{"compound": "KTl2Bi", "space_group": "Fm-3m", "method": "DFT (r2SCAN)", "ρ [g/cc]": 8.25, "E_compound − E_competing phases [meV per atom]": 12, "atomisation energy per atom [eV atom⁻¹]": 2.07, "total density of states (TDOS) at E_F [per eV per atom]": 0.14}
{"compound": "CdPdF4", "space_group": "I4/mcm", "method": "DFT (r2SCAN)", "ρ [g/cc]": 6.24, "E_compound − E_competing phases [meV per atom]": 24, "atomisation energy per atom [eV atom⁻¹]": 3.38}
{"compound": "tetragonal LiMg₂Ga₂", "space_group": "P4/m", "method": "DFT (PBEsol)", "ρ [g/cc]": 3.62, "total density of states (TDOS) at E_F [per eV per atom]": 0.32}
{"compound": "rhombohedral Cs₈Ta₇SbF₄₈", "space_group": "R3", "method": "DFT (r2SCAN)", "ρ [g/cc]": 4.51, "E_compound − E_competing phases [meV per atom]": 11, "atomisation energy per atom [eV atom⁻¹]": 5.09}
{"compound": "Li2BeF4", "space_group": "I-42m", "method": "rev-vdW-DF2", "ρ [g/cc]": 2.13, "E_compound − E_competing phases [meV per atom]": 17}
{"compound": "ScAlN2", "space_group": "P3m1", "method": "r2SCAN+rVV10", "ρ [g/cc]": 3.38, "E_compound − E_competing phases [meV per atom]": 267, "atomisation energy per atom [eV atom⁻¹]": 6.09}
{"compound": "rhombohedral Cs₆PtPb₈", "space_group": "R3̄", "method": "r2SCAN+rVV10", "ρ [g/cc]": 6.43, "E_compound − E_competing phases [meV per atom]": 78, "atomisation energy per atom [eV atom⁻¹]": 2.67, "total density of states (TDOS) at E_F [per eV per atom]": 0.70}
{"compound": "FeOCl-type TiNI", "method": "r2SCAN+D4", "ρ [g/cc]": 4.96}
{"compound": "monoclinic ZrSe₂S", "space_group": "P2₁/m", "method": "r2SCAN+rVV10", "ρ [g/cc]": 5.13, "E_compound − E_competing phases [meV per atom]": -22, "atomisation energy per atom [eV atom⁻¹]": 4.95}
{"compound": "trigonal SrOs₂O₆", "space_group": "P3̄1m", "method": "DFT (r2SCAN)", "ρ [g/cc]": 7.43, "atomisation energy per atom [eV atom⁻¹]": 5.57}
{"compound": "hexagonal Au₂InGa₂", "space_group": "P6₃/mmc", "method": "DFT (r2SCAN)", "ρ [g/cc]": 10.68, "E_compound − E_competing phases [meV per atom]": -18, "atomisation energy per atom [eV atom⁻¹]": 3.25, "total density of states (TDOS) at E_F [per eV per atom]": 0.32}
{"compound": "orthorhombic AuAsSe", "space_group": "Pca2₁", "method": "r2SCAN+D4", "ρ [g/cc]": 8.28}
{"compound": "triclinic KC₂O₃F₃", "space_group": "P1", "method": "DFT (r2SCAN)", "ρ [g/cc]": 2.14, "E_compound − E_competing phases [meV per atom]": 99, "atomisation energy per atom [eV atom⁻¹]": 4.79}
{"compound": "orthorhombic RhIr₂Sn₃", "space_group": "Amm2", "method": "DFT (r2SCAN)", "ρ [g/cc]": 11.83, "E_compound − E_competing phases [meV per atom]": 8, "atomisation energy per atom [eV atom⁻¹]": 5.24, "total density of states (TDOS) at E_F [per eV per atom]": 0.20}
{"compound": "cubic LiYReH₆", "space_group": "F4̄3m", "method": "DFT (r2SCAN)", "ρ [g/cc]": 5.60, "atomisation energy per atom [eV atom⁻¹]": 3.40}
{"compound": "rhombohedral Zn₃GaRhO₆", "space_group": "R3m", "method": "DFT (r2SCAN)", "ρ [g/cc]": 6.27, "E_compound − E_competing phases [meV per atom]": 32, "atomisation energy per atom [eV atom⁻¹]": 4.27}